Calculated properties

PET-MAD-S 1.6+D3(BJ) (machine-learned potential) predicts that YHBr2 in P63/mmc (+1.2% biaxial strain in the (0001) plane) has a lowest ω_opt(Γ) (< 0 if imaginary) of 19.40 1/cm.

r2SCAN meta-GGA predicts that CsGaPH in #156 has a lowest ω_opt(Γ) (< 0 if imaginary) of 71.75 1/cm, an ε∞ (isotropic average) of 6.258 and a zero-frequency electronic refractive index (directional average) of 2.502.

DFT (PBEsol) gives Ca2Ta2O7 in Cmcm (at 20 GPa) a lowest ω_opt(Γ) (< 0 if imaginary) of -208.5 1/cm, an ε∞ (isotropic average) of 4.674 and a zero-frequency electronic refractive index (directional average) of 2.162.

r²SCAN+D3(BJ) predicts that BiAsSe in C2/m (at 1 GPa) has a lowest ω_opt(Γ) (< 0 if imaginary) of -35.52 1/cm.

rVV10 gives TaWS2Se2 in P3m1 (+3% biaxial strain in the (0001) plane, other dimensions held) a lowest ω_opt(Γ) (< 0 if imaginary) of 16.75 1/cm.

PET-OMAD-S (machine-learned potential) gives CaCuO₂ in #123 ((100)-plane biaxial strain: +3%, cell clamped out of plane) a lowest ω_opt(Γ) (< 0 if imaginary) of 90.10 1/cm.

DFT (PBEsol) gives Li₅PS in #123 a lowest ω_opt(Γ) (< 0 if imaginary) of 166.7 1/cm, an ε∞ (isotropic average) of 5.823, a zero-frequency electronic refractive index (directional average) of 2.413 and a birefringence Δn (ne − no) of -0.012.

PET-OMAD-S (machine-learned potential) predicts that CaCuPtSi₂ in #119 ((001) in-plane biaxial strain of +1.2%) has a lowest ω_opt(Γ) (< 0 if imaginary) of 83.32 1/cm.